First-principles data

Compound & Symmetry & Theory & Remark & Bulk modulus [GPa] \\
\hline
GaTaO4 & Cmmm, No. 65 & PBEsol & - & 206 \\
In2B2P3Sb & R3m, No. 160 & PET-OMAD-S (machine-learned potential) & - & 81 \\
CaZnBi & I4/mmm, No. 139 & HSE06 & - & 42 \\
MnFeTe2 & P-4m2 & rVV10 & doubtful: the cells may be in different spin or electronic states, so their differences needn't come from the stated change & 43 \\